With HSE06 on r2SCAN geometries, we obtain for an In atom (neighbours O at 2.10, 2.14, 2.16, 2.21, 2.32 and 2.33 Å; nearest metal In at 3.09 Å; 4.49 Å from the defect) at an O vacancy holding two H (charge +1; as two H on metals; the missing O was bonded to 2 In and 2 Zn; nearest metals In at 2.0 Å, In at 2.2 Å, Zn at 2.2 Å, Zn at 2.3 Å and Ga at 3.4 Å) in reduced-density amorphous InGaZnO4 (ρ = 5.24 g cm⁻³) (remark: a learned potential made the glass; this form is never the stable one in HSE06) a local s spin magnetization inside the PAW sphere of -0.002 electrons, an on-site p spin magnetisation within the PAW radius of 0.001 electrons and a net spin of d character in the atom's projector augmented-wave sphere of 0.004 electrons.
Calculations on a Ga atom (neighbours O at 1.91, 1.92, 1.99 and 2.16 Å; nearest metal Ga at 2.98 Å; 2.01 Å from the defect) with the most spin in its sphere at an O vacancy holding one H (charge 0; as H on metal; the missing O was bonded to 3 Ga; nearest metals Ga at 1.9 Å, Ga at 2.0 Å, Ga at 2.4 Å, Ga at 3.4 Å and Ga at 3.6 Å) in amorphous Ga2O3 with HSE06 on r2SCAN geometries (remark: a learned potential made the glass; it may ionize in a larger cell; this form is never the stable one in HSE06) yield a local s spin magnetization inside the PAW sphere of 0.230 electrons, an on-site p spin magnetisation within the PAW radius of 0.080 electrons and a net spin of d character in the atom's projector augmented-wave sphere of 0.005 electrons.